{"compound": "ZrTe2", "system": "sheet, two layers, turned 180°, Te over Te", "method": "PBE+D3(BJ)", "work function φ [eV]": 4.85}
{"compound": "NiSO", "system": "sheet, two layers, turned 180°, O over S", "method": "rev-vdW-DF2", "remark": "doubtful", "work function φ [eV]": 5.63}
{"compound": "VS2", "system": "sheet, two layers, parallel, S over a hollow", "method": "PBE+D3(BJ)", "work function φ [eV]": 5.94}
{"compound": "PbGeSe2Te", "system": "sheet", "method": "r²SCAN+SOC", "remark": "doubtful", "work function φ [eV]": 5.94}
{"compound": "CoTe₂", "system": "sheet, two monolayers stacked with a 180° twist, tellurium above tellurium", "method": "MS2", "work function φ [eV]": 5.20}
{"compound": "NbS₂", "system": "sheet, double layer, 180° relative rotation, S facing a hollow of the other layer", "method": "LDA", "work function φ [eV]": 6.35}
{"compound": "TiSe₂", "system": "sheet, two monolayers stacked with a 180° twist, selenium above titanium", "method": "PBE+D3(BJ)", "work function φ [eV]": 5.34}
{"compound": "C", "system": "sheet, untwisted bilayer, C facing a hollow of the other layer", "method": "r²SCAN", "remark": "doubtful", "work function φ [eV]": 4.34}
{"compound": "B₂CTe", "system": "sheet, bilayer, parallel stacking, B over Te", "method": "LDA", "remark": "doubtful", "work function φ [eV]": 3.40}
{"compound": "TaS₂", "system": "sheet, double layer, 180° relative rotation, S facing a hollow of the other layer", "method": "rSCAN", "work function φ [eV]": 6.14}
{"compound": "TaSe₂", "system": "sheet, double layer, 180° relative rotation, Se facing a hollow of the other layer", "method": "LDA", "work function φ [eV]": 5.69}
{"compound": "Cd₂AsBr", "system": "sheet, bilayer, parallel stacking, Cd over Cd", "method": "LDA", "remark": "doubtful", "work function φ [eV]": 4.80}
{"compound": "MoSTe", "system": "sheet, untwisted bilayer, S facing a hollow of the other layer", "method": "optB88-vdW", "remark": "doubtful", "work function φ [eV]": 3.65}
{"compound": "YInCl₂", "system": "sheet, two monolayers stacked with a 180° twist, chlorine above yttrium", "method": "rSCAN", "remark": "doubtful", "work function φ [eV]": 4.65}
{"compound": "HfSeTe", "system": "sheet, bilayer, parallel stacking, Te over Te", "method": "r²SCAN", "work function φ [eV]": 4.88}
{"compound": "VSSe", "system": "sheet, two monolayers stacked with a 180° twist, selenium above selenium", "method": "revPBE", "remark": "doubtful", "work function φ [eV]": 5.35}
{"compound": "Al2PbGeI2", "system": "sheet, two layers, parallel, I over I", "method": "PBE+D3(BJ)", "remark": "doubtful", "work function φ [eV]": 3.84}
{"compound": "SnSeTe", "system": "sheet", "method": "LDA", "remark": "doubtful", "work function φ [eV]": 5.34}
{"compound": "NbSeTe", "system": "sheet, bilayer, parallel stacking, Se over Te", "method": "LDA", "remark": "doubtful", "work function φ [eV]": 5.31}
{"compound": "GeSb₂Se₄", "system": "sheet, bilayer, parallel stacking, Se over Se", "method": "rev-vdW-DF2", "remark": "doubtful", "work function φ [eV]": 4.72}
{"compound": "HgGeSe₂", "system": "sheet, double layer, 180° relative rotation, Se facing a hollow of the other layer", "method": "HSE", "remark": "doubtful: this k-mesh is coarse for a metal", "work function φ [eV]": 5.85}
{"compound": "GeSe2", "system": "sheet, two layers, turned 180°, Se over a deeper Se", "method": "PBE+D3(BJ)", "work function φ [eV]": 5.52}
{"compound": "GaSb", "system": "sheet, two layers, parallel, Sb over Ga", "method": "LDA", "work function φ [eV]": 4.49}
{"compound": "PtNiSe₂", "system": "sheet", "method": "PBE+D3(BJ)", "remark": "doubtful", "work function φ [eV]": 5.03}